| crystal | symmetry | system | method | remark | result |
|---|---|---|---|---|---|
| ScNiRu | Imma | (101) surface, ending in Sc over NiRu2 | DFT (r2SCAN) | - | work function φ 2.41 eV |
| monoclinic hafnium(IV) oxide | P21/c, #14 | hafnium-site niobium complexed with a hafnium vacancy (NbHf–VHf) | DFT (r2SCAN) | the host may rearrange around Nb_Hf–v_Hf(+1); Nb_Hf–v_Hf can rearrange into a lower defect | trap level Et − Ev (+1/-3) 0.97 eV |
| BaSe2F10 | C2/c | - | r2SCAN+rVV10 | - | theoretical band gap of the monolayer 5.51 eV |
| 2H-WSe2 | P63/mmc | Na on W's site | DD-RSH-CAM | - | trap level Et − Ev (0/-1) 0.51 eV; trap depth Ec − Et (0/-1) 1.01 eV; trap level Et − Ev (-1/-2) 0.97 eV; trap depth Ec − Et (-1/-2) 0.55 eV |
| Li3SrMnN3 (lithium strontium manganese nitride) | R-3, #148 | (10-11) face, Li-terminated, with N beneath, from the bulk band edges | hybrid DFT (HSE06) | - | ionization energy 2.74 eV |
| Sr2LaCu2GaO7 | Ima2 | (100) surface, ending in half a plane of La over 2 O, from the bulk band edges | hybrid DFT (HSE06) | The ionisation energy lies outside the usual range, so it may be wrong | ionization energy 2.04 eV |
| Y6RhTe2 | Pnma | (101) surface, ending in Y over 2 Y | r2SCAN+rVV10 | - | specific surface energy 1.08 J/m2 |
| Sn5S6 | C2/m | (10-1) surface, ending in Sn5S6 over Sn5S6 | r2SCAN+rVV10 | - | work function φ 4.63 eV |
| Pt2TeS6 | P-31m | - | r2SCAN+rVV10 | - | monolayer IP 5.47 eV; E_vac − E_CBM (monolayer) 4.70 eV; overall nucleus-to-nucleus thickness of the 2D sheet 2.74 Å; monolayer strain on release from the crystal -0.4 %; bulk interlayer spacing 5.69 Å; d_min (interlayer, atom to atom) 3.42 Å |
| stannite Ag2CdSnS4 | - | (1 0 2) face, Ag2CdSnS4-terminated, with Ag2CdSnS4 beneath | r2SCAN+rVV10 | - | specific surface energy 0.59 J/m2 |
| C15H18N2O2S | P-1, #2 | self-trapped hole | r2SCAN+rVV10 | - | polaron self-trapping energy 0.23 eV; level energy relative to the VBM (E − E_VBM) 0.58 eV; structural distortion energy ΔE_dist 0.35 eV |
| ordered Ga0.25Al0.75N | P-43m, #215 | nitrogen-on-aluminum antisite defect (NAl) | r2SCAN with HSE06 band edges | - | trap level Et − Ev (+2/+1) 1.29 eV; trap depth Ec − Et (+2/+1) 3.33 eV; trap level Et − Ev (+1/0) 2.45 eV; trap depth Ec − Et (+1/0) 2.18 eV; trap level Et − Ev (0/-1) 2.66 eV; trap depth Ec − Et (0/-1) 1.97 eV |
| cubic strontium titanium trioxide | - | strontium-site lanthanum (LaSr), Δμ at the growth limit of lowest defect ΔHf | r2SCAN with HSE06 band edges | further charges may be stable; The perfect crystal gains by a distortion that a defect or a carrier set off in another calculation, so it is probably unstable at 0 K, and these numbers are for the undistorted form | defect formation energy at mid-gap -1.47 eV |
| Sr5(BO3)3F | Pnma | neutral F vacancy, F-rich | DFT (r2SCAN) | - | formation enthalpy 6.72 eV |
| Li2Ba2SbAs | P-6m2 | O on Sb's site, in the growth that favours it most | r2SCAN+rVV10 with HSE06 band edges | - | defect formation energy at mid-gap 1.53 eV |
| normal spinel Mg2TiO4 | Fd-3m | Mg vacancy, in the growth that favours it most | r2SCAN with HSE06 band edges | - | E_form at the VBM (q = +3) 2.76 eV; E_form at the VBM (q = -1) 6.04 eV; E_form at the VBM (q = -2) 7.96 eV |
| Tl2Au2P2Se6 | C2/m, #12 | (0 1 0) face, terminated by 2 Se (out of AuSe2), with Au (out of AuSe2) and Tl2P2Se2 beneath, from the bulk band edges | r2SCAN+rVV10 | - | conduction band minimum below the vacuum level 4.40 eV |
| SbB2O4F | P32 | (10-10) surface, ending in O over SbF and, on the other side, ending in F over O and SbB | DFT (r2SCAN) | - | average surface energy 0.59 J/m2; ESS − EV (filled surface states) 0.46 eV; depth of empty surface states below the conduction band minimum 1.62 eV; tensile surface stress averaged over both faces and all in-plane directions 1.2 N/m |
| CdSn(As0.625P0.375)2 | I-42d, #122 | random alloy | r2SCAN+rVV10 | - | mean nearest-neighbour Cd–As distance 2.64 Å; mean nearest-neighbour Cd–P distance 2.57 Å; mean nearest-neighbour Sn–As distance 2.61 Å; mean nearest-neighbour Sn–P distance 2.53 Å |
| BaSr3Ti4O12 | I4mm | neutral O vacancy, site 8c at 0.25 0.25 0.51, O-rich | DFT (r2SCAN) | - | formation energy without structural relaxation 6.52 eV; total magnetic moment change ΔM 0.0 Bohr magnetons |
| C15 ZrMo2 | - | (1 1 1) face, Zr-terminated, with Mo beneath | DFT (r2SCAN) | - | work function φ 3.41 eV |
| ordered PtTe1.5S0.5 | C2/m, #12 | - | r2SCAN+rVV10 | - | exfoliation energy 18.1 meV/Å^2; per-atom exfoliation energy 77 meV atom⁻¹; interlayer binding energy for an energetically more favourable stacking 20.1 meV/Å^2 |
| orthorhombic yttrium(III) fluoride | Pnma, #62 | fluorine vacancy (VF), Wyckoff position 8d at (0.17, 0.56, 0.88) | hybrid DFT (HSE06) | further charges may be stable | ZPL position for hole capture by a center of charge 0 7.44 eV; Franck–Condon shift for hole capture at charge 0 1.73 eV; mean phonon energy of the q → q + 1 hole-capture transition with q = 0 43 meV; lower limit of the Huang-Rhys parameter for hole capture at q = 0 40.8; classical hole capture barrier from the configuration coordinate diagram (initial charge 0) 4.70 eV; free-to-bound emission peak (radiative hole capture, initial q = 0) 5.71 eV |
| Ca2HfO4 (calcium hafnium oxide) | Pbam, #55 | calcium vacancy (VCa) | r2SCAN with HSE06 band edges | - | unpaired-electron count n_unp at a net charge of +2 0.00; unpaired-electron count n_unp at a net charge of +1 1; unpaired-electron count n_unp at a net charge of 0 0.00; unpaired-electron count n_unp at a net charge of -1 1; unpaired-electron count n_unp at a net charge of -2 0.00 |